Sc5HfGa3 (P63/mcm) was studied in r²SCAN, where its magnetisation equals 0.20 T and its spin polarisation at Fermi level equals 49 %.
Within r2SCAN+rVV10 shifted to the HSE06 gap, C₄H₂O₄Pb (P2₁/c) is found to have a refractive index at long wavelengths of 1.87, an electronic permittivity of 3.49, a refractive index at 589 nm of 1.91, a birefringence at long wavelengths of 0.142, a birefringence at 589 nm of 0.162 and a Abbe number of 27.
Au₄Ba₂GaSn₃ (P4̄m2) was studied in r²SCAN, where its states at Fermi level with spin-orbit coupling equals 0.44 per eV per atom.
HgTcO4F (C2/m) was studied in r2SCAN+rVV10, where its electron mass within layers equals 1.5 m_e, its electron density of states mass equals 2.3 m_e, its effective density of conduction states at 300 K equals 8.6e+19 per cm³, its distance to the next conduction band equals 0.15 eV, its hole mass equals 2.7 m_e and its hole mass within layers equals 2.8 m_e.
Within r²SCAN, AuBa₂Zn₂ (C2/m) is found to have a formation energy of -0.42 eV per atom.
Within r²SCAN, MoFe2Pt9 (P4/mmm) is found to have a site moments (Mo) of 0.63 μB.
Within r2SCAN+rVV10, SeTe₃ (C2/m) is found to have a colour CIELAB (L*) of 97, a colour CIELAB (a*) of 0.00, a colour CIELAB (b*) of 0.00 and a colour CIELAB (C*) of 0.00.
Within r²SCAN, Au₂NbPd₂ (C2/m) is found to have a plasma frequency of 3.41 eV, a rms Fermi velocity of 4.43 ×10⁵ m/s, a resistivity times mean free path of 19.9 ×10⁻¹⁶ Ω m², a lowest plasma frequency of 3.04 eV, a highest plasma frequency of 3.82 eV and a resistivity times mean free path along best axis of 15.9 ×10⁻¹⁶ Ω m².
Cs2RbTiCl6 (C2/m) was studied in r2SCAN+U+rVV10 shifted to the HSE06 gap, where its refractive index at long wavelengths equals 1.68, its electronic permittivity equals 2.82, its refractive index at 589 nm equals 1.71, its birefringence at long wavelengths equals 0.009, its birefringence at 589 nm equals 0.011 and its onset of direct absorption at 1 per μm equals 4.80 eV.
titanium (Ti) (P6₃/mmc) was studied in r²SCAN, where its unscreened plasma energy of free electrons equals 3.91 eV, its least unscreened plasma energy over polarisations equals 3.84 eV, its lowest plasmon equals 6.56 eV, its plasmonic quality −ε1/ε2 at 633 nm equals 0.00, its sunlight absorbed by an opaque piece equals 40 % and its daylight through a 10 nm film equals 21 %.
C₈H₁₄Cl₂N₂O₂Pd (P1̄) was studied in r2SCAN+rVV10, where its mean Bader charge (N) equals -1.23 e, its mean Bader charge (H) equals 0.08 e, its mean Bader charge (Pd) equals 0.75 e, its mean Bader charge (C) equals 0.50 e, its mean Bader charge (O) equals -1.12 e and its mean Bader charge (Cl) equals -0.56 e.
PdRhY₂ (P4/mmm) was studied in r²SCAN, where its colour CIELAB (L*) equals 74, its colour CIELAB (a*) equals 5, its colour CIELAB (b*) equals 13 and its colour CIELAB (C*) equals 14.
Within r2SCAN+U, CuF₈Li₂Pb (Cmmm) is found to have an electrons per atom (filled shells, Pb 6s) of 0.8, a band centre from the valence band top (filled shells, Pb 6s) of -7.33 eV, an electrons per atom (filled shells, Pb 6p) of 0.7, a band centre from the valence band top (filled shells, Pb 6p) of -4.20 eV, an electrons per atom (filled shells, Cu 3d) of 9.1 and a band centre from the valence band top (filled shells, Cu 3d) of -2.33 eV.
Ag₂Br₈Ta (P2/m) was studied in r2SCAN+rVV10, where its mean interband ε2 from 800 to 2500 nm equals 2.0.
Within r2SCAN+rVV10, S₃Th (P2₁/m) is found to have an electron effective mass of 0.89 electron masses.
Within r2SCAN+rVV10, C18H26Lu2N2O20 (P-1) is found to have an elastic constant (C11) of 56.8 GPa, an elastic constant (C12) of 14.4 GPa, an elastic constant (C13) of 21.2 GPa, an elastic constant (C22) of 21.1 GPa, an elastic constant (C23) of 13.3 GPa and an elastic constant (C33) of 38.0 GPa.
Within r2SCAN+rVV10, Br₂Cr₂SSe (Pmm2) is found to have a volume of 22.9 Å³ per atom.
Within r2SCAN+rVV10, As₂HfSr (R3m) is found to have a reflectance (450 nm) of 29 %, a reflectance (550 nm) of 34 %, a reflectance (633 nm) of 45 % and a reflectance (650 nm) of 46 %.
BaLaMgO₆Ta (F4̄3m) was studied in r²SCAN, where its electron effective mass equals 11.00 electron masses.
Within r²SCAN, Au₃LaSr₂ (Cmmm) is found to have an elastic constant (C44) of 17.3 GPa, an elastic constant (C55) of 18.6 GPa and an elastic constant (C66) of 22.3 GPa.
Within r²SCAN, B₄Ir₃Rh₃Sc₂ (P2/m) is found to have a sizes of spin moments (with spin-orbit coupling, Sc) of 0.25 μB.
Within r2SCAN+rVV10, C₁₃H₇ClN₂O₂ (P1̄) is found to have an electron effective mass of 6.30 electron masses.
Within r²SCAN, LaPt₂Sn₂Ta (Pmn2₁) is found to have an electron density of states mass of 1.7 m_e, an effective density of conduction states at 300 K of 5.5e+19 per cm³, a distance to the next conduction band of 0.00 eV, a hole mass of 0.90 m_e, a hole density of states mass of 1.8 m_e and an effective density of valence states at 300 K of 6e+19 per cm³.
BiSb₂ (Cm) was studied in r2SCAN+rVV10 (remark: metallic, and in good metals electrons carry most of the heat), where its bulk over shear modulus equals 1.69, its longitudinal sound speed equals 2.95 km/s, its transverse sound speed equals 1.70 km/s, its mean sound speed equals 1.88 km/s, its Debye temperature equals 176 K and its minimum lattice thermal conductivity equals 0.35 W/(m K).
Within r²SCAN, Ba₃CuPt₂ (Pnma) is found to have a states at the Fermi level per eV per atom of its element (Ba 5d) of 0.65, a states at the Fermi level per eV per atom of its element (Pt 5d) of 0.14 and a states at the Fermi level per eV per atom of its element (Cu 3d) of 0.084.
Ca2Mg2CuP3 (P63/mmc) was studied in r²SCAN, where its shear modulus equals 49.2 GPa, its Young's modulus equals 119 GPa, its Poisson ratio equals 0.21, its density equals 2.93 g/cm³, its hydrostatic bulk modulus equals 66.5 GPa and its universal anisotropy index equals 0.07.
Within r²SCAN, S₂Sc₆SeTe₃ (C2/m) is found to have a colour CIELAB (L*) of 67, a colour CIELAB (a*) of 4, a colour CIELAB (b*) of 17 and a colour CIELAB (C*) of 18.
Within r²SCAN, Y2RuCuC (P4/mmm) is found to have a resistivity times mean free path along worst axis of 20.6 ×10⁻¹⁶ Ω m².
Ba₂GaNbO₆ (Fm3̄m) was studied in r²SCAN, where its distance to the next valence band equals 0.00 eV.
GeO₅Sc₂ (C2/c) was studied in r²SCAN, where its electrons per atom (filled shells, O 2p) equals 5.0 and its band centre from the valence band top (filled shells, O 2p) equals -1.85 eV.
Within r2SCAN+rVV10, RaSrS2 (R-3m) is found to have an energy above hull of 28 meV/atom, a cohesive energy of 4.80 eV/atom, a density of 5.02 g/cm³ and a formation energy with spin-orbit coupling of -2.362 eV/atom.
C₃N₃S₂Zr₈ (P3̄m1) was studied in r²SCAN, where its interband ε2 (3 eV) equals 10 and its interband ε2 (5 eV) equals 7.6.